Calculated properties

Formula; Symmetry; Case; Functional; Result
La8Ir3PdAu4; R-3m, rhombohedral; neutral palladium-on-gold antisite defect (Pd_{Au}) (site 1 of 2), 32-atom cell, from the pure elements; PET-MAD-S 1.6 (machine-learned potential); energy of formation 0.16 eV
La4AgZn2Al; R-3m, rhombohedral; -; PBEsol; formation energy per atom -0.27 eV per atom
Ta2MoSi2(100); P4/mbm, tetragonal; 6.5 Å film; HSE03; electron affinity (EA) 4.42 eV
Au6AgIn2Sb; Cm, monoclinic; neutral indium vacancy defect (Vac_{In}) (10-fold site), 30-atom cell; r2SCAN; "mean outward displacement of first-shell atoms from the defect site -0.118 Å; maximum atomic displacement in the host lattice 0.632 Å"
Tl2HgBr4(001); C2/m, monoclinic; 7.7 Å film; HSEsol; calculated direct band gap 3.425 eV
In9Ga2Sn; Pmmm, orthorhombic; neutral gallium vacancy defect (Vac_{Ga}), 24-atom cell; HSE06; D(E) averaged from about 0.4 eV below to about 0.4 eV above E_F 0.405 states/eV per atom
Pb2Sn2SeTe3(100); C2/m, monoclinic; 14.5 Å film; r2SCAN; electron affinity (EA) 4.05 eV
NbSi4C5; P3m1, trigonal; -; GFN1-xTB (tight binding); D(E) averaged from about 0.4 eV below to about 0.4 eV above E_F 0.326 states/eV per atom